Relaxed structures from a DFT study of an O vacancy holding one H in amorphous In-La oxide (In:La = 5:1)

They can include metastable forms and reference structures, such as a clean host or a free molecule. Learned potentials proposed many of the starting structures, and made any amorphous part.

A periodic cell (HIn50La10O89, charge +1), relaxed in r2SCAN:
150
Lattice="12.749 0 0 0 12.749 0 0 0 12.749" pbc="T T T"
O 0.42 6.63 0.025
In 8.671 0.523 0.09
In 0.23 9.126 0.129
La 6.012 10.219 0.132
In 3.674 3.668 0.279
In 9.66 3.967 0.414
In 7.812 6.891 0.395
O 3.06 6.005 0.576
In 5.482 0.529 0.93
O 7.185 1.768 1.07
O 5.829 6.76 1.116
O 11.223 8.368 1.052
O 8.02 8.94 1.178
O 12.584 3.279 1.322
In 1.129 5.002 1.283
O 9.474 5.942 1.425
In 11.696 12.286 1.352
O 9.527 11.958 1.451
O 1.033 0.229 1.556
In 3.586 7.844 1.675
La 2.689 11.392 1.709
O 5.222 3.765 1.791
O 1.739 8.967 1.801
O 9.579 2.799 2.086
O 2.428 3.304 2.059
O 6.471 11.824 2.325
In 9.943 9.217 2.433
O 4.074 0.659 2.48
O 4.78 9.494 2.498
O 11.749 10.477 2.744
In 0.861 1.939 2.751
In 7.598 2.585 2.88
In 5.748 5.521 2.886
O 0.76 5.971 3.062
In 6.764 8.925 3.135
O 11.729 0.545 3.275
In 4.064 2.699 3.286
In 8.377 11.988 3.266
La 0.205 8.204 3.379
In 9.159 5.93 3.545
O 4.248 6.976 3.492
O 7.261 6.965 3.621
O 10.553 7.637 3.711
O 8.534 9.974 3.735
In 10.637 2.28 3.89
O 7.398 4.372 3.883
O 8.746 1.165 4.038
O 5.89 1.887 4.143
In 5.359 12.544 4.054
O 10.475 4.435 4.286
O 12.699 2.821 4.388
O 3.596 11.418 4.361
In 12.587 4.864 4.515
In 11.854 11.543 4.548
O 4.559 4.46 4.568
O 2.65 1.811 4.722
In 4.023 9.396 4.78
O 2.222 8.254 4.872
In 3.277 6.185 5.109
O 7.111 12.015 5.146
O 6.059 9.091 5.177
O 12.118 9.431 5.41
In 6.169 3.413 5.64
O 1.74 4.931 5.72
O 9.098 6.504 5.745
O 0.889 11.537 5.674
O 10.154 11.833 5.681
In 10.66 7.954 5.841
In 2.512 12.734 5.774
O 11.998 6.216 6.016
In 8.653 0.592 6.15
O 10.303 2.054 6.146
La 6.947 6.985 6.283
In 2.526 3.095 6.408
In 7.469 10.42 6.43
In 1.182 9.463 6.475
La 9.941 4.574 6.635
O 9.01 9.038 6.788
O 7.062 1.802 6.878
O 7.462 4.539 6.885
O 4.444 6.474 6.948
O 3.273 9.64 6.941
O 4.573 3.02 7.048
O 4.184 12.605 6.967
O 1.279 1.6 7.397
In 0.682 5.611 7.549
In 11.871 1.883 7.551
O 12.042 3.997 7.679
O 1.44 7.618 7.707
La 10.644 10.933 7.814
O 11.415 8.304 7.922
O 6.146 9.928 7.906
O 8.366 11.974 7.854
In 5.277 1.227 8.136
In 3.448 7.789 8.223
O 2.177 4.181 8.345
In 4.269 10.921 8.33
In 7.874 2.993 8.445
O 0.476 10.346 8.47
O 7.528 7.295 8.618
In 9.561 7.912 8.732
H 1.333 10.756 8.748
O 11.533 0.265 8.879
O 9.895 2.842 8.936
La 4.481 4.535 9.03
O 9.755 5.765 9.01
In 1.73 2.38 9.394
In 0.18 8.252 9.422
O 3.839 2.053 9.535
O 9.688 9.798 9.55
O 6.802 4.332 9.614
O 0.139 6.003 9.641
In 6.46 8.789 9.638
O 4.347 9.073 9.596
O 5.298 12.288 9.562
O 6.957 1.553 9.65
In 11.307 4.486 9.742
O 2.659 11.38 9.831
In 7.428 12.157 9.935
O 3.384 6.454 10.051
O 12.443 2.718 10.154
In 8.002 5.899 10.308
In 10.45 1.357 10.427
La 0.332 11.965 10.841
In 3.753 0.299 10.945
O 7.257 10.184 10.906
O 9.333 12.354 10.935
In 2.718 9.39 10.977
O 1.7 1.101 11.118
In 1.638 5.992 11.161
O 6.513 7.268 11.161
O 11.804 8.493 11.162
O 4.793 4.519 11.462
O 9.204 7.379 11.499
La 6.623 2.925 11.657
O 9.152 2.318 11.837
O 11.057 4.75 11.823
La 9.684 9.896 11.758
In 4.729 6.577 11.95
O 1.769 4.012 11.962
O 11.698 0.837 12.197
In 0.283 2.453 12.215
O 7.897 4.884 12.222
O 6.831 12.462 12.173
O 4.494 1.817 12.326
In 11.044 6.769 12.403
O 1.629 10.624 12.358
O 4.107 8.631 12.456
O 11.733 10.911 12.496
O 4.191 11.76 12.702

A periodic cell (HIn50La10O89, charge +1), relaxed in HSE06:
150
Lattice="12.749 0 0 0 12.749 0 0 0 12.749" pbc="T T T"
O 0.424 6.611 0
In 8.639 0.523 0.082
In 0.222 9.131 0.121
La 6.019 10.244 0.164
In 3.675 3.672 0.279
In 9.651 3.974 0.417
In 7.823 6.88 0.396
O 3.066 6.022 0.573
In 5.473 0.559 0.925
O 7.175 1.795 1.063
O 5.861 6.723 1.111
O 11.253 8.344 1.065
O 8.02 8.926 1.188
O 12.592 3.289 1.257
In 1.138 5.009 1.267
O 9.44 5.925 1.449
O 9.52 12 1.442
In 11.679 12.268 1.351
O 1.017 0.2 1.568
In 3.588 7.85 1.681
La 2.686 11.4 1.697
O 5.178 3.761 1.805
O 1.746 8.975 1.805
O 9.582 2.828 2.103
O 2.415 3.289 2.052
O 6.485 11.856 2.308
In 9.949 9.183 2.429
O 4.078 0.66 2.48
O 4.821 9.461 2.523
In 0.816 1.951 2.67
O 11.718 10.472 2.753
In 7.613 2.572 2.882
In 5.745 5.499 2.879
O 0.714 5.966 3.035
In 6.782 8.893 3.16
In 8.383 11.978 3.249
O 11.714 0.538 3.263
In 4.048 2.694 3.296
La 0.219 8.201 3.369
O 4.222 6.905 3.452
In 9.156 5.916 3.557
O 7.253 6.943 3.658
O 10.553 7.626 3.716
O 8.539 9.974 3.698
In 10.635 2.275 3.898
O 7.386 4.357 3.861
O 8.754 1.145 4.035
In 5.394 12.553 4.026
O 5.896 1.883 4.134
O 12.696 2.835 4.309
O 10.469 4.432 4.311
O 3.661 11.422 4.375
In 12.588 4.864 4.507
In 11.871 11.541 4.545
O 4.569 4.439 4.588
O 2.7 1.814 4.777
In 4.045 9.409 4.817
O 2.262 8.259 4.865
In 3.298 6.175 5.113
O 7.127 11.99 5.14
O 6.067 9.062 5.211
O 12.162 9.399 5.384
In 6.166 3.389 5.643
O 0.932 11.518 5.62
O 1.75 4.928 5.714
O 10.217 11.856 5.717
In 2.544 12.719 5.745
O 9.111 6.517 5.772
In 10.68 7.956 5.833
O 12.007 6.201 6.011
In 8.662 0.581 6.145
O 10.303 2.059 6.154
La 6.947 6.939 6.276
In 2.541 3.1 6.427
In 1.2 9.458 6.466
In 7.457 10.419 6.46
La 9.948 4.579 6.635
O 9.035 9.076 6.769
O 7.064 1.784 6.882
O 7.483 4.512 6.856
O 4.442 6.494 6.942
O 3.276 9.644 6.955
O 4.131 12.613 7.031
O 4.589 3.028 7.075
O 1.237 1.647 7.407
In 0.682 5.606 7.543
In 11.842 1.903 7.588
O 12.018 4.016 7.695
O 1.44 7.613 7.704
La 10.627 10.948 7.838
O 11.407 8.306 7.914
O 8.377 11.981 7.851
O 6.155 10.007 7.962
In 5.264 1.233 8.148
In 3.437 7.778 8.229
O 2.179 4.189 8.34
In 7.867 2.987 8.437
In 4.251 10.928 8.361
O 0.473 10.339 8.458
O 7.513 7.327 8.597
In 9.539 7.922 8.674
H 1.322 10.739 8.753
O 11.523 0.275 8.9
O 9.88 2.841 8.954
O 9.74 5.787 9.018
La 4.467 4.518 9.066
In 1.723 2.382 9.374
In 0.168 8.248 9.412
O 3.823 2.066 9.536
O 9.667 9.774 9.546
O 6.803 4.34 9.595
O 0.14 6.008 9.634
In 6.447 8.799 9.649
O 4.338 9.06 9.587
O 5.282 12.31 9.581
O 6.945 1.562 9.651
In 11.291 4.505 9.742
O 2.662 11.373 9.865
In 7.402 12.157 9.941
O 12.448 2.752 10.139
O 3.386 6.44 10.054
In 7.994 5.913 10.298
In 10.436 1.346 10.44
O 7.238 10.185 10.927
La 0.348 11.968 10.862
O 9.298 12.358 10.933
In 3.75 0.314 10.952
In 2.72 9.381 10.987
O 1.698 1.109 11.098
In 1.64 5.994 11.147
O 6.503 7.253 11.135
O 11.806 8.494 11.16
O 4.808 4.522 11.477
O 9.199 7.386 11.532
La 6.636 2.941 11.645
La 9.676 9.882 11.733
O 11.022 4.77 11.814
O 9.159 2.308 11.858
O 1.787 4.024 11.959
In 4.74 6.577 11.966
O 11.726 0.833 12.165
In 0.286 2.47 12.166
O 7.911 4.881 12.197
O 6.812 12.465 12.186
O 4.501 1.832 12.313
In 11.055 6.779 12.384
O 1.624 10.617 12.37
O 4.127 8.64 12.469
O 11.718 10.906 12.495
O 4.187 11.778 12.72

A periodic cell (HIn50La10O89, charge +1), relaxed in r2SCAN:
150
Lattice="12.749 0 0 0 12.749 0 0 0 12.749" pbc="T T T"
In 8.701 0.554 0.099
In 0.291 9.029 0.161
In 3.707 3.739 0.313
La 6.25 10.28 0.348
In 9.682 3.937 0.399
In 7.834 6.871 0.414
O 3.133 6 0.704
In 5.497 0.578 0.943
O 7.197 1.823 1.06
O 11.328 8.258 1.092
O 5.864 6.726 1.157
O 8.072 8.886 1.249
O 12.61 3.254 1.273
In 1.156 4.998 1.261
In 11.721 12.236 1.302
O 9.482 5.886 1.431
O 9.525 11.938 1.437
O 1.082 0.194 1.541
O 5.235 3.751 1.821
In 3.658 7.852 1.765
La 2.708 11.39 1.773
O 1.813 8.995 1.867
O 9.607 2.736 2.055
O 2.438 3.292 2.065
O 6.504 11.884 2.338
In 9.981 9.213 2.366
O 4.076 0.625 2.465
O 4.843 9.521 2.592
In 0.859 1.925 2.706
O 11.76 10.45 2.76
In 7.627 2.575 2.884
In 5.759 5.505 2.91
O 0.755 5.975 3.026
O 11.753 0.511 3.238
In 6.806 8.902 3.248
In 4.065 2.7 3.3
In 8.421 11.981 3.291
La 0.245 8.213 3.448
In 9.18 5.906 3.532
O 4.322 7.012 3.587
O 7.28 6.939 3.661
O 10.549 7.626 3.665
O 8.585 9.97 3.722
In 10.664 2.246 3.863
O 7.421 4.354 3.891
O 8.758 1.157 4.047
O 5.889 1.881 4.136
In 5.364 12.544 4.08
O 10.498 4.406 4.246
O 12.724 2.802 4.359
O 3.576 11.435 4.371
In 12.607 4.848 4.478
O 4.578 4.478 4.593
In 11.835 11.525 4.569
O 2.696 1.835 4.742
In 4 9.411 4.834
O 2.228 8.246 4.96
O 7.114 12.006 5.146
In 3.282 6.222 5.161
O 6.029 9.098 5.25
O 12.133 9.432 5.432
In 6.192 3.399 5.635
O 1.752 4.931 5.713
O 9.109 6.454 5.741
In 10.608 7.973 5.739
O 0.875 11.584 5.699
O 10.157 11.819 5.721
In 2.496 0.029 5.799
O 12.026 6.23 5.952
O 10.329 2.044 6.103
In 8.678 0.582 6.168
La 6.9 6.928 6.221
In 2.574 3.131 6.419
In 7.417 10.439 6.474
La 9.95 4.531 6.585
O 8.813 8.91 6.627
In 1.137 9.591 6.635
O 7.083 1.807 6.876
O 7.474 4.527 6.876
O 4.206 12.661 6.945
O 4.373 6.499 7.038
O 3.266 9.675 6.994
O 4.603 3.087 7.073
O 1.323 1.634 7.374
In 11.891 1.872 7.505
In 0.665 5.62 7.51
O 12.042 3.991 7.656
O 1.4 7.636 7.814
O 11.175 8.216 7.801
La 10.558 10.864 7.935
O 8.337 11.99 7.865
O 6.129 10.013 7.989
In 5.3 1.288 8.133
In 3.414 7.869 8.298
In 4.272 10.995 8.321
O 2.166 4.247 8.388
In 7.889 3.025 8.45
In 9.311 7.762 8.474
O 0.34 10.189 8.543
O 7.287 7.186 8.58
O 11.549 0.28 8.808
O 9.905 2.802 8.914
La 4.486 4.639 9.033
O 9.644 5.689 8.98
In 12.631 8.239 9.245
In 1.716 2.41 9.382
O 9.15 9.566 9.407
O 3.858 2.161 9.524
O 6.774 4.333 9.617
O 0.028 6.019 9.585
O 5.307 12.377 9.552
O 6.972 1.591 9.655
In 11.234 4.442 9.716
In 6.561 8.849 9.675
O 4.364 9.114 9.665
O 2.813 11.521 9.886
In 7.389 12.186 9.95
O 3.255 6.582 10.15
H 11.189 10.765 10.087
O 12.447 2.744 10.158
In 7.962 5.904 10.342
In 10.488 1.292 10.406
La 0.386 11.743 10.597
In 3.768 0.466 10.917
O 9.276 12.352 10.921
O 1.681 1.086 11.045
In 1.532 5.823 11.036
O 7.144 10.27 11.019
O 11.917 8.407 11.139
O 6.522 7.286 11.19
In 3.431 10.035 11.288
O 4.781 4.58 11.458
O 9.222 7.357 11.545
La 6.631 2.938 11.642
La 9.8 9.907 11.554
O 9.179 2.315 11.801
O 11.063 4.745 11.801
O 1.795 3.971 11.975
In 4.711 6.629 11.987
O 11.687 0.767 12.174
In 0.31 2.346 12.194
O 7.901 4.861 12.228
O 1.655 10.371 12.186
O 6.816 12.54 12.218
O 4.48 1.853 12.363
In 11.069 6.739 12.398
O 11.837 10.812 12.536
O 4.299 8.671 12.607
O 4.173 11.673 12.622
O 0.503 6.605 12.694

A periodic cell (HIn50La10O89, charge +1), relaxed in HSE06:
150
Lattice="12.749 0 0 0 12.749 0 0 0 12.749" pbc="T T T"
In 8.674 0.552 0.091
In 0.283 9.031 0.166
In 3.705 3.723 0.311
In 9.674 3.952 0.404
In 7.848 6.866 0.411
La 6.265 10.275 0.357
O 3.136 6.012 0.705
In 5.498 0.579 0.93
O 7.186 1.832 1.052
O 5.898 6.683 1.146
O 11.332 8.243 1.083
O 12.625 3.263 1.216
In 1.166 5.011 1.244
O 8.066 8.876 1.257
In 11.711 12.227 1.31
O 9.526 11.981 1.428
O 9.441 5.873 1.455
O 1.076 0.162 1.573
O 5.198 3.744 1.829
In 3.656 7.858 1.773
La 2.721 11.397 1.782
O 1.815 9.003 1.874
O 9.603 2.771 2.073
O 2.432 3.274 2.056
O 6.519 11.89 2.326
In 9.985 9.173 2.371
O 4.092 0.617 2.457
In 0.826 1.937 2.639
O 4.872 9.491 2.61
O 11.733 10.436 2.774
In 7.633 2.56 2.882
In 5.758 5.486 2.904
O 0.712 5.972 2.999
O 11.733 0.505 3.231
In 4.056 2.693 3.304
In 6.815 8.883 3.273
In 8.428 11.969 3.272
In 9.172 5.891 3.545
O 4.298 6.942 3.544
La 0.264 8.208 3.456
O 7.27 6.926 3.693
O 10.556 7.614 3.674
O 8.588 9.969 3.692
In 10.657 2.244 3.868
O 7.405 4.337 3.868
O 8.76 1.135 4.04
O 5.893 1.874 4.131
In 5.4 12.545 4.053
O 12.718 2.815 4.286
O 10.492 4.402 4.271
O 3.631 11.441 4.382
In 12.604 4.848 4.468
O 4.583 4.453 4.609
In 11.845 11.521 4.565
O 2.736 1.837 4.78
O 2.268 8.243 4.947
In 4.011 9.425 4.866
O 7.124 11.977 5.145
In 3.306 6.211 5.165
O 6.024 9.075 5.274
O 12.163 9.407 5.421
In 6.189 3.385 5.636
O 1.764 4.932 5.71
O 9.118 6.456 5.745
In 10.617 7.968 5.74
O 0.909 11.57 5.655
In 2.517 0.022 5.774
O 10.212 11.84 5.755
O 12.038 6.215 5.947
O 10.32 2.051 6.109
In 8.681 0.567 6.16
La 6.922 6.925 6.23
In 2.589 3.139 6.426
In 7.406 10.438 6.512
La 9.95 4.539 6.589
O 8.794 8.905 6.618
In 1.136 9.601 6.643
O 7.08 1.79 6.88
O 7.494 4.502 6.855
O 4.375 6.511 7.039
O 3.252 9.677 7.012
O 4.148 12.666 7.008
O 4.614 3.09 7.091
O 1.289 1.677 7.368
In 11.87 1.896 7.519
In 0.662 5.615 7.504
O 12.018 4.008 7.668
O 1.391 7.636 7.819
O 11.166 8.211 7.785
O 8.339 11.986 7.86
O 6.116 10.045 8.027
La 10.584 10.9 7.957
In 5.289 1.29 8.139
In 3.398 7.855 8.297
In 4.248 10.999 8.347
In 7.875 3.019 8.443
O 2.164 4.251 8.379
In 9.303 7.801 8.471
O 0.323 10.191 8.537
O 7.294 7.228 8.584
O 11.541 0.315 8.819
O 9.882 2.82 8.94
O 9.64 5.728 8.988
La 4.468 4.62 9.058
In 12.612 8.242 9.226
In 1.705 2.411 9.354
O 9.243 9.599 9.403
O 3.839 2.164 9.515
O 6.769 4.34 9.601
O 0.028 6.026 9.579
O 5.302 12.388 9.561
O 6.961 1.597 9.66
In 11.217 4.462 9.715
In 6.494 8.836 9.693
O 4.321 9.108 9.671
O 2.822 11.52 9.928
In 7.375 12.176 9.947
O 12.454 2.786 10.147
O 3.26 6.556 10.143
H 11.202 10.835 10.112
In 7.956 5.913 10.327
In 10.477 1.292 10.416
La 0.396 11.752 10.637
In 3.762 0.479 10.908
O 9.248 12.368 10.919
O 1.679 1.101 11.021
In 1.533 5.823 11.019
O 7.154 10.246 11.006
O 11.925 8.423 11.126
O 6.5 7.263 11.169
In 3.437 10.033 11.319
O 4.79 4.566 11.472
La 9.812 9.923 11.538
La 6.644 2.956 11.633
O 9.216 7.377 11.556
O 9.192 2.308 11.828
O 11.029 4.772 11.794
O 1.81 3.988 11.972
In 4.722 6.607 12.016
O 11.724 0.759 12.141
In 0.309 2.367 12.148
O 7.917 4.864 12.197
O 1.652 10.348 12.183
O 6.812 12.504 12.238
O 4.494 1.846 12.345
In 11.079 6.761 12.356
O 4.321 8.665 12.617
O 11.84 10.812 12.553
O 4.172 11.657 12.647
O 0.507 6.601 12.666
